First-principles data

ωB97M-V//ωB97X-D3(BJ) run on gaseous Si(OMe)(OEt), name: ethoxo(methoxo)silicon finished: E(cation, optimized) − E(cation, neutral geometry) = -0.68 eV
r2SCAN+rVV10 run on Ga-substituted m-phase ZrO₂ (P21/c) with a Ga cation fraction of 6.25% and a compensating O-vacancy fraction of 1.56%, in-plane lattice fixed to the polar phase's (001) plane at +1% biaxial strain, most stable orientation of this phase, one Zr₃₀Ga₂O₆₃ special quasirandom structure finished: average Bader charge of Ga = 2.00 e, average Bader charge of Zr = 2.68 e, average Bader charge of O = -1.34 e
ωB97M(2)//PBE0-D3(BJ) run on gas-phase reaction GeF3Cl → GeF2Cl + F finished: bond dissociation enthalpy (BDE) at 298 K = 513.8 kJ mol⁻¹
PBEsol + Landauer transport run on F impurity at the bcc Mo Σ9 (114)[11̄0] symmetric tilt GB, interstitial segregant, 2.37 atoms/nm² of boundary (remark: the same calculation in r2SCAN missed its lab check on pure metals' clean boundaries) finished: excess specific resistance relative to the clean boundary = 0.106 fΩ m², AR = 0.947 fΩ m², R̄ = 54.5 %, specific Landauer conductance (per unit area) = 0.5757 ×10¹⁵ S/m²